First-principles data

reduced-density amorphous InGaZnO$_{4}$ (ρ = 5.53 g cm⁻³), O atom (bonded to 1 In and 2 Ga; to 2 In and 2 Ga without the defect; 2.56 Å from the defect) at an O vacancy holding two H (charge 0; as two H on metals; the missing O was bonded to 2 In, 1 Ga and 1 Zn; nearest metals Ga at 1.7 Å, Zn at 2.1 Å, In at 2.5 Å, In at 2.8 Å and Ga at 2.9 Å); DFT (r2SCAN) (remark: not checked against measurements; a learned potential made the glass; with the core hole its sign may differ); initial-state O 1s binding-energy shift (relative to its element's mean in the defect-free film): -0.12 eV; initial-state O 1s binding-energy shift (relative to the same atom without the defect): -0.19 eV